formula, space group, functional, result
rhombohedral RuK4H6, R-3c, r2SCAN, nearest neighbours (Ru–H) 1.76 Å; nearest neighbours (K–H) 2.64 Å
monoclinic NiCaH3BP2O10, C2/c, r2SCAN+U, "electrons per atom (filled shells, P 3p) 1.1; band centre from the valence band top (filled shells, P 3p) -5.59 eV; electrons per atom (filled shells, O 2p) 5.1; band centre from the valence band top (filled shells, O 2p) -3.41 eV"